Calculated properties

compound	system	theory	remark	result
amorphous indium gallium zinc oxide (In:Ga:Zn = 1:2:1 in atomic ratio) with interstitial hydrogen	over 32 sampled electron-trap-capable sites, E_C − E_F = 0 eV	HSE06	a learned potential made the glass	share of sites whose stable charge is +1 94 %; share of sites whose stable charge is -1 6 %
CH3-precovered Mo(110) (5.3 CH3 per nm²) with adsorbed CH4	A = 1.12 nm²	rev-vdW-DF2	-	C-H bond length within the adsorbate 1.10 Å
Si3≡Si• dangling bond near the SiO2/Si(001) interface	depth in Si = 0.8 Å, relative to interface 2	r2SCAN	one site in one model; one charge is only metastable; the same calculation in HSE06 failed its lab check	transition level above valence band of Si (+1/0) -0.35 eV
reaction Al(acac)(CH3)2* → Al(acac)(CH3)* + CH3* on Al/Ir-terminated IrAl(110)	acac: acetylacetonate	harmonic transition-state theory on rev-vdW-DF2	this method missed its lab check on barriers; a bond is so stretched that an adsorbate may be little more than its pieces	log10 of the forward rate constant in s⁻¹ (200 °C) 11.4; log10 of the forward rate constant in s⁻¹ (300 °C) 11.8; log10 of the forward rate constant in s⁻¹ (400 °C) 12.0
antipolar Pbca HfO2 with cation-site fractions of 6.25% W and 3.12% compensating vacancies	zero stress, one Hf29W2O64 special quasirandom structure (SQS)	PBEsol	not checked against measurements	energy relative to the polar Pca21 phase -10.4 meV per formula unit
Si4O5N2/Si(001) interface	Si atom (bonded to 1 O at 1.62 Å, 1 N at 1.84 Å and 2 Si at 2.36 to 2.41 Å; 2.3 Å from the defect's centre; 0.7 Å into the Si from the interface) at interstitial H (charge +1; at the interface) in a stack	HSE06	one small model of the interface	intrinsic-atomic-orbital (IAO) charge of Si (ground state) 0.92 e
Ta(HBr)(NH2)Br2* dissociation into Ta(NH2)Br2* + HBr* on the nitrogen-terminated (10-11) surface of ε-TaN	-	harmonic transition-state theory on r2SCAN+rVV10//rev-vdW-DF2	the same calculation in rev-vdW-DF2 missed its lab check on barriers; only an estimate, as no saddle converged	log10 of the backward rate constant in s⁻¹ (300 °C, per site at unit coverages) 7.2
gas-phase reaction CF3 → CF2 + F	-	PBE0-D3(BJ)	-	bond dissociation enthalpy at 298 K 376.9 kJ/mol; reaction entropy at 298 K and 1 bar 135 J/(mol K)